Calculated properties

Task: estimate the ωB97M-V/SMD//B3LYP-D4 result for the intermediate in the aqueous cleavage of the Si-O bond of Si(CH3)2-O in the ring Si(CH3)2O(SiH2O)3 (a cluster model of a low-k organosilicate) by HF2⁻ (3 further explicit waters, etchant at 1 mol/L, associative path; at this point: adduct).
Answer: Si-O WBO (bond to leaving group) 0.54, partial charge on the central Si from IAO population analysis 1.68 e, partial charge on the leaving oxygen from intrinsic atomic orbital analysis -1.03 e and Si-F WBO (newly formed bond) 0.30

Task: estimate the ωB97M-V/SMD//B3LYP-D4 result for the fourth intermediate in the aqueous cleavage of the Si-O bond of SiF3-OSiH3 (a cluster model of SiO2) by H3PO4 (4 further explicit waters, etchant at 1 mol/L, associative path; at this point: adduct).
Answer: Si-O WBO (bond to leaving group) 0.38, partial charge on the central Si from IAO population analysis 1.95 e and partial charge on the leaving oxygen from intrinsic atomic orbital analysis -0.82 e

Q: What does ωB97M-V/SMD//B3LYP-D4 give for the second transition state in the aqueous cleavage of the Si-O bond of Si(OH)F2-OH by H2PO4⁻ (3 further explicit waters, etchant at 1 mol/L, associative path; at this point: H transfer)?
A: The Si-O WBO (bond to leaving group) is 0.47, the partial charge on the central Si from IAO population analysis is 1.97 e and the partial charge on the leaving oxygen from intrinsic atomic orbital analysis is -0.78 e.

Task: estimate the ωB97M-V/SMD//B3LYP-D4 result for the third transition state in the aqueous cleavage of the Si-O bond of SiF3-OSi(OH)3 (a cluster model of SiO2) by acetic acid (3 further explicit waters, etchant at 1 mol/L, associative path; at this point: Si-O breaks and H transfer).
Answer: Si-O WBO (bond to leaving group) 0.04, partial charge on the central Si from IAO population analysis 2.02 e and partial charge on the leaving oxygen from intrinsic atomic orbital analysis -0.92 e

Task: estimate the ωB97M-V/SMD//B3LYP-D4 result for the first transition state for Si–O bond cleavage in Si(OH)$_{3}$-OSi(OH)$_{3}$ (SiO$_{2}$ cluster model) by H$_{3}$PO$_{4}$ in water (4 further explicit waters, etchant at 1 mol/L, associative path; at this point: Si-O forms and H transfer).
Answer: Si-O WBO (bond to leaving group) 0.71, partial charge on the central Si from IAO population analysis 1.92 e, partial charge on the leaving oxygen from intrinsic atomic orbital analysis -1.02 e and WBI(Si–O, forming) 0.21

Q: What does ωB97M-V/SMD//B3LYP-D4 give for the second intermediate in the aqueous cleavage of the Si-O bond of Si(OH)2F-OH by HF with H3PO4 (3 further explicit waters, etchant at 1 mol/L, its parts already together, associative path; at this point: adduct)?
A: The Si-O WBO (bond to leaving group) is 0.67, the partial charge on the central Si from IAO population analysis is 1.98 e and the partial charge on the leaving oxygen from intrinsic atomic orbital analysis is -0.86 e.

Q: What does ωB97M-V/SMD//B3LYP-D4 give for the first transition state, in aqueous solution, for Si-O bond cleavage in the low-k SiOCH model cluster Si(CH$_{3}$)(OH)$_{2}$-OSiH$_{3}$ by OH⁻ (1 further explicit water, etchant at 1 mol/L, associative path; at this point: Si-O forms and H transfer)?
A: The Si-O WBO (bond to leaving group) is 0.61, the partial charge on the central Si from IAO population analysis is 1.79 e, the partial charge on the leaving oxygen from intrinsic atomic orbital analysis is -1.04 e and the WBI(Si–O, forming) is 0.23.

Task: estimate the ωB97M-V/SMD//B3LYP-D4 result for the third transition state in the aqueous cleavage of the Si-O bond of Si(OH)F2-OSiH3 (a cluster model of SiO2) by H3PO4 (no further explicit waters, etchant at 1 mol/L, associative path; at this point: Si-O breaks).
Answer: Si-O WBO (bond to leaving group) 0.25, partial charge on the central Si from IAO population analysis 2.02 e and partial charge on the leaving oxygen from intrinsic atomic orbital analysis -0.86 e